With DD-PBE0 on HSE06 geometries, we obtain for Cr_Si in elemental silicon (charge -1, spin 3/2, about C3v symmetry, nucleus: Cr with 4 Si at 2.43 Å, part of the defect and with the most spin) a ∫(ρ↑ − ρ↓) dV over the atom's Voronoi cell of 3.253 electrons.
Calculations on the (V_O–Hᵢ) defect complex in monoclinic hafnium dioxide (space group P2₁/c, #14) (charge -2, spin 1/2, on the O site with 4 Hf at a mean 2.20 Å, about C1 symmetry, nucleus: Hf with 1 H at 2.05 Å and 6 O at 2.06 to 2.28 Å, 3.22 Å from the atom with the most spin) with r2SCAN on HSE06 geometries yield a ∫(ρ↑ − ρ↓) dV over the atom's Voronoi cell of 0.106 electrons.
With HSE06 hybrid DFT, we obtain for Pb_Si in low quartz (silicon(IV) oxide) (charge +1, spin 1/2, about C1 symmetry, nucleus: Si with 4 O at 1.60 to 1.64 Å, 3.35 Å from the atom with the most spin) (remark: HSE06, which gave the structure, may spread the hole too far) a ∫(ρ↑ − ρ↓) dV over the atom's Voronoi cell of -0.001 electrons and a p-orbital spin population in the atom's PAW sphere of -0.001 electrons.
Calculations on Si on Sn's site in rutile SnO2 (space group P42/mnm) (charge +1, spin 1/2, about C2v symmetry, nucleus: Sn with 6 O at 2.06 to 2.09 Å, 4.87 Å from the atom with the most spin, mean of 4 alike) with r2SCAN on HSE06 geometries yield a ∫(ρ↑ − ρ↓) dV over the atom's Voronoi cell of 0.000 electrons.
Calculations on the (P_Si–V_N) defect complex in β-trisilicon tetranitride (space group P6₃/m, #176) (charge -1, spin 1/2, on the N site with 3 Si at a mean 1.74 Å, about C1 symmetry, nucleus: Si with 4 N at 1.73 to 1.74 Å, 5.03 Å from the atom with the most spin) with HSE06 hybrid DFT (remark: this charge is never the stable one) yield a ∫(ρ↑ − ρ↓) dV over the atom's Voronoi cell of 0.014 electrons, a s-orbital spin population in the atom's PAW sphere of 0.005 electrons, a p-orbital spin population in the atom's PAW sphere of 0.006 electrons and an integrated d spin density inside the atomic PAW sphere of 0.001 electrons.
Calculations on the (B_Si–O_C) defect complex in 4H-carborundum (4H polytype, charge 0, spin 1/2, on the hexagonal site of C and the quasi-cubic site of Si, about Cs symmetry, nucleus: Si with 4 C at 1.88 to 1.92 Å, 2.63 Å from the atom with the most spin) with r2SCAN on HSE06 geometries yield a ∫(ρ↑ − ρ↓) dV over the atom's Voronoi cell of 0.044 electrons.
With HSE06 hybrid DFT, we obtain for the (V_O–V_O) defect complex in sinoite (disilicon dinitride oxide) (charge +1, spin 1/2, about Cs symmetry, nucleus: Si with 1 O at 1.63 Å and 3 N at 1.71 to 1.76 Å, 2.94 Å from the atom with the most spin, mean of 2 alike) (remark: this charge is never the stable one) a ∫(ρ↑ − ρ↓) dV over the atom's Voronoi cell of 0.004 electrons, a s-orbital spin population in the atom's PAW sphere of 0.001 electrons, a p-orbital spin population in the atom's PAW sphere of 0.001 electrons and an integrated d spin density inside the atomic PAW sphere of 0.001 electrons.
With PBEsol on HSE06 geometries, we obtain for the (Hf_In–Oᵢ) defect complex in indium gallium zinc oxide (space group P2/m, #10) (Ga and Zn ordered in rows, charge +2, spin 1/2, on the In site with 6 O at a mean 2.19 Å, about Cs symmetry, nucleus: Hf with 7 O at 2.04 to 2.30 Å, part of the defect, 2.3 Å from the atom with the most spin) a ∫(ρ↑ − ρ↓) dV over the atom's Voronoi cell of -0.005 electrons.
Calculations on V_In in indium monophosphide (charge -1, spin 1, about C2v symmetry, nucleus: In with 4 P at 2.56 Å, 4.8 Å from the atom with the most spin, mean of 6 alike) with HSE06 hybrid DFT (remark: a lower, rearranged state exists; the ground state is unsure) yield a ∫(ρ↑ − ρ↓) dV over the atom's Voronoi cell of -0.001 electrons, a s-orbital spin population in the atom's PAW sphere of -0.001 electrons, a p-orbital spin population in the atom's PAW sphere of -0.002 electrons and an integrated d spin density inside the atomic PAW sphere of 0.001 electrons.